DFT results

| Crystal | Space group | Case | Theory | Remark | Result |
|---|---|---|---|---|---|
| AlHMe2 adsorbed on bare NiSi(010), in the setting Pnma, whose b is the shortest axis | - | coverage 0.89 per nm², intact | rev-vdW-DF2 | not checked against measurements; may include a relaxation of the slab itself; partly dissociated, with a bond stretched by over 18%; the thin slab distorts; counts from the monomer, though the vapour can be largely dimers; the surface is metastable, as it has a lower form; at best metastable, as a reacted form is lower in r2SCAN+rVV10 | adsorption energy (negative if bound) -1.88 eV |
| the reaction CH3N* → CH2N* + H* on Si/Ti-terminated C54-TiSi2(131) (axes a < b < c) | - | - | harmonic transition-state theory on optB88-vdW//rev-vdW-DF2 | the same calculation in rev-vdW-DF2 missed its lab check on barriers | log10 of the forward rate constant in s⁻¹ (200 °C) 5.2; log10 of the forward rate constant in s⁻¹ (300 °C) 6.5; log10 of the forward rate constant in s⁻¹ (400 °C) 7.3; log10 of the backward rate constant in s⁻¹ (300 °C, per site at unit coverages) 9.1 |
| hydroxylated α-cristobalite SiO2(101) (single silanols, 4.9 OH/nm²) | - | band of the antisymmetric Si-O stretch of O bonded to two Si (one mode per cell) at the reacting site after the step O-SiH3* + H2O → O-SiH2(OH)* + H2 (earlier: SiH3(NiPr2) binds at O-H and loses NiPr2 as HNiPr2), cell covering 1.6 square nanometres | r2SCAN+rVV10 | not checked against measurements; the product may have lower forms | infrared intensity (per cell, field normal to the surface) 280 km/mol |
| tetragonal CuAu | P4/mmm | anti-phase boundary on the (100) plane, R = 1/2[011] | PBEsol on r2SCAN geometries | the same calculation in r2SCAN missed its lab check | fault energy 74.4 mJ/m² |
| β-Si3N4(0001) with 6.0 OH and 6.0 NH per nm², carrying the product of O-H* + MoO2(acac)2 → O-MoO2(acac)* + Hacac | - | H2 adsorbed, cell footprint 1.50 nm² | r2SCAN+rVV10 | the slab has a lower form | shortest distance from the molecule's H to the surface's O 2.70 Å; net Bader charge of the adsorbed molecule 0.00 e |
| amorphous In-Ga-O with In:Ga = 1:2 | - | O atom (bonded to 1 In and 3 Ga at 1.86 to 2.16 Å), melt-quench model no. 1, without defects | HSE06 on r2SCAN geometries | such values missed their lab check; a learned potential made the glass | quadrupole coupling C_Q of ¹⁷O 2.74 MHz |
| InGaZnO4 | P2/m | interstitial F, Ga and Zn ordered in rows, charge +2, spin 3/2, about Cs symmetry, nucleus: Zn with 5 O at 1.95 to 2.24 Å, 4.98 Å from the atom with the most spin, mean of 2 alike | DD-PBE0 on HSE06 geometries | - | quadrupole coupling eQVzz/h of ⁶⁷Zn -7.40 MHz; net spin on the atom (in its Voronoi cell) 0.002 electrons |
| bare Ru(0001) | - | reaction [C2H3O2]* + Ru(EtCp)2 → EtCp* + [C2H3O2]Ru(EtCp)* (Ru(EtCp)2 = bis(ethylcyclopentadienyl)ruthenium) at a full inhibitor layer of acetic acid (bound by AcOH → C2H3O2* + ½ H2; 7.6 per nm²), less one molecule per cell,, 1.57 nm² cell | r2SCAN+rVV10 | not checked against measurements; from a constrained structure, not a true saddle | transition-state energy (relative to the separated reactants) 4.00 eV; activation barrier (from the adsorbed state) 4.65 eV |
| gas-phase negative ion formation via e⁻ + GaCl2(NC4H8) → GaCl(NC4H8) + Cl⁻ | - | ligand: pyrrolidino | B2GP-PLYP-D3(BJ)//ωB97X-D3(BJ) | not checked against measurements | thermochemical threshold energy at 0 K 0.83 eV |
| Co(CO)3(NO)(ads) → Co(CO)3(ads) + NO(ads) on CoSi2(111) (Si termination, Si precoverage 16.1 nm⁻²) | - | 1.12 nm² of surface per periodic cell | harmonic transition-state theory on rev-vdW-DF2 | this method missed its lab check on clean surfaces' barriers | log10 of the forward rate constant in s⁻¹ (200 °C) 2.9; log10 of the forward rate constant in s⁻¹ (300 °C) 4.7; log10 of the forward rate constant in s⁻¹ (400 °C) 6.0; log10 of the backward rate constant in s⁻¹ (300 °C, per site at unit coverages) 8.0; log10 of the reaction probability per collision from the gas (300 °C) -7.2 |
| zinc-blende InSb | F-43m | interstitial H | HSE | this method missed its lab check | highest stable charge 1 e; lowest stable charge 0.00 e |
| gaseous 1-isopropylcyclopentadiene (iPrCpH) | - | C atom (bonded to 2 H and 2 C), isolated molecule | r2SCAN+rVV10 | - | bond length C-H 1.10 Å; bond length C-C 1.50 Å |
| cubic zirconium trialuminide | Pm-3m | Zr vacancy | RPBE + dilute-defect thermodynamics with r2SCAN vibrations | the same calculation in r2SCAN missed its lab check on diffusion in compounds | log10 of the equilibrium concentration per lattice site at 400 °C (stoichiometric crystal) -4.7; log10 of the equilibrium concentration per lattice site at 400 °C (0.2 at.% excess Al) -2.6; log10 of the equilibrium concentration per lattice site at 400 °C (0.2 at.% excess Zr) -6.7 |
| reaction Ir(EtCp)* + H* → Ir* + EtCpH* on Ir(111) | - | EtCpH: 1-ethylcyclopentadiene | optB88-vdW//rev-vdW-DF2 | this method puts whole depositions too far uphill | reaction energy (each species adsorbed separately) 1.10 eV |
| gas-phase reaction Al(C2H5)3 + CH3OH → Al(C2H5)2(CH3O) + C2H6 | - | - | ωB97M-V//ωB97X-D3(BJ) | - | Eckart tunneling factor at the highest transition state (100 °C) 1; Eckart tunneling factor at the highest transition state (200 °C) 1; Eckart tunneling factor at the highest transition state (300 °C) 1; Eckart tunneling factor at the highest transition state (400 °C) 1 |
| isolated Fe⁰–Pb⁰ atom pair | - | zero of energy at infinitely separated atoms, lowest electronic state obtained | scalar-relativistic ωB97M-V | not checked against measurements | interaction energy (0.35 Å apart) 7642.0 eV; interaction energy (0.4 Å apart) 5217.0 eV; interaction energy (0.45 Å apart) 3689.7 eV; interaction energy (0.5 Å apart) 2672.3 eV; interaction energy (0.6 Å apart) 1436.8 eV; interaction energy (0.7 Å apart) 803.5 eV |